When substitutional Sn on the Ti site in Ti₂AlN MAX phase (substitution level 1/16) is calculated with DFT-PBE, the mean density of states in a window of roughly ±0.4 eV centred on E_F is 0.433 states/eV per atom.
When a neutral Al-site vacancy (next to 9 Al and 5 Ru) in Ru₂Al₃ (I4/mmm, tetragonal) (25-atom simulation cell) is calculated with LAK, the mean density of states in a window of roughly ±0.4 eV centred on E_F is 0.399 states/eV per atom.
When a neutral Mo antisite on the Ta site in TaMoS₂Se₂ (P3m1, trigonal) (biaxial ε_∥ = -1.5% on (0001), 24 atoms/cell) is calculated with PBE+D3(BJ), the mean density of states in a window of roughly ±0.4 eV centred on E_F is 0.314 states/eV per atom.
We ran DFT-PBEsol on substitutional Mo on the Ti site in TiSb₂ (titanium diantimonide) (I4/mcm, tetragonal) (substitution level 1/8) and found that its mean density of states in a window of roughly ±0.4 eV centred on E_F is 0.531 states/eV per atom.
When NiSi₂ (nickel disilicide) (Fm3̄m, cubic) is calculated with DFT-PBE (remark: doubtful), the mean density of states in a window of roughly ±0.4 eV centred on E_F is 0.267 states/eV per atom.
When Sc substituting for Nb in NbWS4 (P-6m2) (1 in 4) is calculated with vdW-DF-cx (remark: doubtful: the average over energy may be far from the value at the Fermi level itself, and can even change the other way), the mean density of states in a window of roughly ±0.4 eV centred on E_F is 0.276 states/eV per atom.
When a neutral Al-site vacancy (site 2 of 3) in Ag₂Al₅ (R3̄m, rhombohedral) (28-atom simulation cell) is calculated with DFT-PBEsol, the mean density of states in a window of roughly ±0.4 eV centred on E_F is 0.344 states/eV per atom.
We ran DFT-PBE on a neutral Te-site vacancy in PtTe (R3̄m, rhombohedral) (biaxial ε_∥ = -1% on (0001), 28 atoms/cell) and found that its mean density of states in a window of roughly ±0.4 eV centred on E_F is 0.519 states/eV per atom.
We ran DFT-r2SCAN on a neutral Pd-site vacancy in ThCr2Si2-type BaPd₂As₂ (25-atom simulation cell) and found that its mean density of states in a window of roughly ±0.4 eV centred on E_F is 0.477 states/eV per atom.
We ran DFT-PBE on Sn substituting for In in In2GaTe3 (P-3m1) (25% Sn) and found that its mean density of states in a window of roughly ±0.4 eV centred on E_F is 0.426 states/eV per atom.
We ran DFT-PBEsol on C54 titanium disilicide (ε_biaxial = -3%, strain plane (010)) and found that its mean density of states in a window of roughly ±0.4 eV centred on E_F is 0.342 states/eV per atom.
We ran PBE+SOC on a neutral Hg-on-I antisite in Hg2AsI (R3m) (28-atom cell) and found that its mean density of states in a window of roughly ±0.4 eV centred on E_F is 0.211 states/eV per atom.
When Hf₃ZrNi₇Ge₆ (R3̄m, rhombohedral) is calculated with DFT-PBE, the mean density of states in a window of roughly ±0.4 eV centred on E_F is 0.744 states/eV per atom and the ΔH_mix relative to Hf₄Ni₇Ge₆ (Im3̄m) and Zr₄Ni₇Ge₆ (Im3̄m) is -1.138 meV per atom.
We ran GFN1-xTB (tight binding) on substitutional B on the Si site in Ge₅SiC₂ (R3m, rhombohedral) (substitution level 1/4) and found that its mean density of states in a window of roughly ±0.4 eV centred on E_F is 0.095 states/eV per atom.
We ran optB88-vdW on Sb substituting for W in NbWSe4 (P-6m2) (1 in 4) (remark: doubtful: the cells may differ in a second way, such as a distortion that only some of them made, so their differences needn't come from the stated change) and found that its mean density of states in a window of roughly ±0.4 eV centred on E_F is 0.511 states/eV per atom.
We ran PBE+D3(BJ) on substitutional Al on the vanadium site in MoVS₄ (P3̄m1, trigonal) (25% Al doping) and found that its mean density of states in a window of roughly ±0.4 eV centred on E_F is 0.276 states/eV per atom, its spin polarization around the Fermi energy is -15.22 %, its cell spin magnetic moment is 2.389 μB and its highest spin moment of any atom is 0.768 μB.
When substitutional O on the H site in tetragonal zirconium dihydride (substitution level 1/32) is calculated with DFT (LDA), the mean density of states in a window of roughly ±0.4 eV centred on E_F is 0.295 states/eV per atom.
When substitutional Si on the Ga site in FeGa (Pm3̄m, cubic) (substitution level 1/16) is calculated with DFT-PBEsol, the mean density of states in a window of roughly ±0.4 eV centred on E_F is 1.099 states/eV per atom, the spin polarization around the Fermi energy is -33.71 %, the cell spin magnetic moment is 8.036 μB and the highest spin moment of any atom is 1.122 μB.
When a neutral Al antisite on the Ag site in AgAl (P6̄m2, hexagonal) (36-atom simulation cell) is calculated with DFT-PBEsol, the mean density of states in a window of roughly ±0.4 eV centred on E_F is 0.287 states/eV per atom.
When Zn substituting for Mn in AuMnSn (F-43m) (25% Zn) is calculated with DFT (LDA), the mean density of states in a window of roughly ±0.4 eV centred on E_F is 0.355 states/eV per atom, the spin polarization around the Fermi energy is 7.41 %, the cell spin magnetic moment is 11.69 μB and the highest spin moment of any atom is 3.804 μB.
When a neutral O interstitial defect in Si₃C (P4̄m2, tetragonal) (32-atom simulation cell) is calculated with DFT-PBE, the mean density of states in a window of roughly ±0.4 eV centred on E_F is 0.147 states/eV per atom.
We ran DFT-r2SCAN on CaN₂ (calcium diazenide) (I4/mmm, tetragonal) and found that its mean density of states in a window of roughly ±0.4 eV centred on E_F is 0.451 states/eV per atom.
When substitutional Nb on the Mo site (site 2 of 2) in a sheet of WMo₂ReS₈ (16.7% Nb doping) is calculated with GFN1-xTB (tight binding), the mean density of states in a window of roughly ±0.4 eV centred on E_F is 0.150 states/eV per atom.
We ran DFT-r2SCAN on Fe₃CoNi₈ (Cmmm, orthorhombic) and found that its mean density of states in a window of roughly ±0.4 eV centred on E_F is 0.520 states/eV per atom, its spin polarization around the Fermi energy is -46.99 % and its highest spin moment of any atom is 3.180 μB.